TM run on Pt4InP (P4/mmm, no. 123), neutral Pt(In) defect, 24-atom simulation cell finished: density of states within about 0.4 eV of the Fermi level = 0.423 states/eV per atom
r2SCAN meta-GGA run on KB6 (Pm-3m, no. 221), Se(B) defect, substitution level 1/24 finished: density of states within about 0.4 eV of the Fermi level = 0.108 states/eV per atom
TASK run on Ca2AgGa6Sn (P-4m2), neutral Ga interstitial, 30-atom cell finished: density of states within about 0.4 eV of the Fermi level = 0.267 states/eV per atom
r2SCAN meta-GGA run on L10 NiFe, Ga(Fe) defect, substitution level 1/16 finished: density of states within about 0.4 eV of the Fermi level = 0.570 states/eV per atom, spin polarisation near the Fermi level = -51.51 %, net spin moment of the cell = 51.85 μB, largest spin moment on one atom = 2.868 μB